reaction Ru(Me-amd)2(CO)2* + H* → Ru(Me-amd)(CO)2* + HMe-amd* on Ru(10-11), HMe-amd: N,N'-dimethylacetamidine, Me-amd: N,N'-dimethylacetamidinate by harmonic transition-state theory on RPBE//rev-vdW-DF2 (remark: the saddle is only one stage's, and another may be higher; DFT didn't follow the whole path) => log10(k_f/s⁻¹) at 200 °C, per site at unit coverages -1.6, log10(k_f/s⁻¹) at 300 °C, per site at unit coverages 1.1, log10(k_f/s⁻¹) at 400 °C, per site at unit coverages 3.0, log10 of the reverse rate constant in s⁻¹ at 300 °C, per site at unit coverages -7.4
reaction Mo((CH3)3CN)2Cl2* + Si* → Mo((CH3)3CN)2Cl* + SiCl* on Mo(110) by harmonic transition-state theory on rev-vdW-DF2 (remark: this method missed its lab check on barriers) => log10(k_f/s⁻¹) at 200 °C, per site at unit coverages 1.3, log10(k_f/s⁻¹) at 300 °C, per site at unit coverages 3.2, log10(k_f/s⁻¹) at 400 °C, per site at unit coverages 4.6, log10 of the reverse rate constant in s⁻¹ at 300 °C, per site at unit coverages 8.5
carbon-depositing step CC(CF₃)O* → CF₃CO* + C* on the (211) face of iridium by harmonic transition-state theory on RPBE//rev-vdW-DF2 => 200 °C forward rate constant, log10(k/s⁻¹) 4.1, 300 °C forward rate constant, log10(k/s⁻¹) 5.7, 400 °C forward rate constant, log10(k/s⁻¹) 6.8, log10 of the reverse rate constant in s⁻¹ at 300 °C, per site at unit coverages 0.0
decomposition of adsorbed CH₃N(C)CH₂CO to adsorbed CH₃N(C)CH₂ and adsorbed CO on the Ni(111) surface by harmonic transition-state theory on optB88-vdW//rev-vdW-DF2 (remark: the same calculation in rev-vdW-DF2 missed its lab check on barriers) => 200 °C forward rate constant, log10(k/s⁻¹) 7.8, 300 °C forward rate constant, log10(k/s⁻¹) 8.9, 400 °C forward rate constant, log10(k/s⁻¹) 9.7, log10 of the reverse rate constant in s⁻¹ at 300 °C, per site at unit coverages 4.5
reaction C₂H₄* + O* → CH₂CH* + OH* on the W(110) surface by harmonic transition-state theory on RPBE//rev-vdW-DF2 => log10(k_f/s⁻¹) at 200 °C, per site at unit coverages -1.4, log10(k_f/s⁻¹) at 300 °C, per site at unit coverages 1.1, log10(k_f/s⁻¹) at 400 °C, per site at unit coverages 3.0, log10 of the reverse rate constant in s⁻¹ at 300 °C, per site at unit coverages 6.8
MoO₂Cl₂* + SiI₃* -> MoO₂Cl* + SiClI₃* on Si-terminated tetragonal MoSi₂ (112) by harmonic transition-state theory on RPBE//rev-vdW-DF2 (remark: close to its periodic image, so may depend on the cell's size; only an estimate, as no saddle converged) => log10(k_f/s⁻¹) at 200 °C, per site at unit coverages -3.1, log10(k_f/s⁻¹) at 300 °C, per site at unit coverages -0.3, log10(k_f/s⁻¹) at 400 °C, per site at unit coverages 1.6
elementary step Si₃H₈* → SiH₃SiH₂SiH₂* + H* at the Ni/Si-terminated (111) surface of NiSi by harmonic transition-state theory on rev-vdW-DF2 (remark: this method missed its lab check on barriers) => 200 °C forward rate constant, log10(k/s⁻¹) 12.4, 300 °C forward rate constant, log10(k/s⁻¹) 12.3, 400 °C forward rate constant, log10(k/s⁻¹) 12.2, log10 of the reverse rate constant in s⁻¹ at 300 °C, per site at unit coverages 2.9, log10 of the probability of reaction per surface impingement from the gas at 300 °C -0.1
elementary step CCN* → C2* + N* at the Al/Ir-terminated (110) surface of IrAl by harmonic transition-state theory on r2SCAN+rVV10//rev-vdW-DF2 (remark: the same calculation in rev-vdW-DF2 missed its lab check on barriers) => 200 °C forward rate constant, log10(k/s⁻¹) -8.0, 300 °C forward rate constant, log10(k/s⁻¹) -4.6, 400 °C forward rate constant, log10(k/s⁻¹) -2.1, log10 of the reverse rate constant in s⁻¹ at 300 °C, per site at unit coverages -8.0
elementary step SiH₂Br* → SiHBr* + H* on the Si-terminated (210) surface of TiSi (cell with b < c < a) by harmonic transition-state theory on rev-vdW-DF2 (remark: this method missed its lab check on barriers) => 200 °C forward rate constant, log10(k/s⁻¹) 9.8, 300 °C forward rate constant, log10(k/s⁻¹) 10.4, 400 °C forward rate constant, log10(k/s⁻¹) 10.8, log10 of the reverse rate constant in s⁻¹ at 300 °C, per site at unit coverages 10.8
surface reaction SiH₂Cl* → SiHCl* + H* on the Si-terminated IrSi(011) surface (axes b < a < c) by harmonic transition-state theory on r2SCAN+rVV10//rev-vdW-DF2 (remark: the same calculation in rev-vdW-DF2 missed its lab check on barriers) => 200 °C forward rate constant, log10(k/s⁻¹) 10.8, 300 °C forward rate constant, log10(k/s⁻¹) 11.2, 400 °C forward rate constant, log10(k/s⁻¹) 11.6, log10 of the reverse rate constant in s⁻¹ at 300 °C, per site at unit coverages 7.7
the reaction CH2CN* → CHCN* + H* on Cu(111) by harmonic transition-state theory on rev-vdW-DF2 (remark: this method missed its lab check on barriers) => 200 °C forward rate constant, log10(k/s⁻¹) -0.5, 300 °C forward rate constant, log10(k/s⁻¹) 1.8, 400 °C forward rate constant, log10(k/s⁻¹) 3.5, log10 of the reverse rate constant in s⁻¹ at 300 °C, per site at unit coverages 6.4
Al(C₂H₅)Cl₂(a) → Al(C₂H₅)Cl(a) + Cl(a) on the Al-terminated (001) face of θ-CuAl₂ by harmonic transition-state theory on RPBE//rev-vdW-DF2 => 200 °C forward rate constant, log10(k/s⁻¹) 10.8, 300 °C forward rate constant, log10(k/s⁻¹) 11.2, 400 °C forward rate constant, log10(k/s⁻¹) 11.5, log10 of the reverse rate constant in s⁻¹ at 300 °C, per site at unit coverages 10.6, log10 of the probability of reaction per surface impingement from the gas at 300 °C -0.1
elementary step AlH₂I* → AlH₂* + I* at the Al/Rh-terminated (110) surface of RhAl by harmonic transition-state theory on rev-vdW-DF2 (remark: this method missed its lab check on barriers; a bond is so stretched that an adsorbate may be little more than its pieces; the barrier may be far too high, as the path may not begin at the reactant's lowest pose; the saddle is mainly another motion than the bond's breaking) => 200 °C forward rate constant, log10(k/s⁻¹) 5.3, 300 °C forward rate constant, log10(k/s⁻¹) 6.4, 400 °C forward rate constant, log10(k/s⁻¹) 7.2
cyclo[C(CH₂CH₃)(SiH₂)CHCHCHCH](ad) → C2H5C5H4(ad) + SiH₂(ad) on CoSi₂(111) (Si-terminated) by harmonic transition-state theory on r2SCAN+rVV10//rev-vdW-DF2 (remark: the same calculation in rev-vdW-DF2 missed its lab check on barriers) => 200 °C forward rate constant, log10(k/s⁻¹) 8.3, 300 °C forward rate constant, log10(k/s⁻¹) 9.1, 400 °C forward rate constant, log10(k/s⁻¹) 9.7, log10 of the reverse rate constant in s⁻¹ at 300 °C, per site at unit coverages 4.0
breakup of surface-bound SiH₂F into surface-bound SiHF and H fragments on (021)-oriented, Si-terminated C49 TiSi₂ (crystal axes chosen so that a < c < b) by harmonic transition-state theory on optB88-vdW//rev-vdW-DF2 (remark: the same calculation in rev-vdW-DF2 missed its lab check on barriers; the surface itself rearranges) => 200 °C forward rate constant, log10(k/s⁻¹) 7.9, 300 °C forward rate constant, log10(k/s⁻¹) 8.7, 400 °C forward rate constant, log10(k/s⁻¹) 9.3, log10 of the reverse rate constant in s⁻¹ at 300 °C, per site at unit coverages 7.7
reaction Mo((CH3)3CN)2(N(CH3)2)N* + H* → Mo((CH3)3CN)2N* + HN(CH3)2* on Mo/N-terminated β-Mo2N(001) by harmonic transition-state theory on RPBE//rev-vdW-DF2 (remark: the program warned about an electronic state) => log10(k_f/s⁻¹) at 200 °C, per site at unit coverages -2.2, log10(k_f/s⁻¹) at 300 °C, per site at unit coverages 0.5, log10(k_f/s⁻¹) at 400 °C, per site at unit coverages 2.5, log10 of the reverse rate constant in s⁻¹ at 300 °C, per site at unit coverages 0.8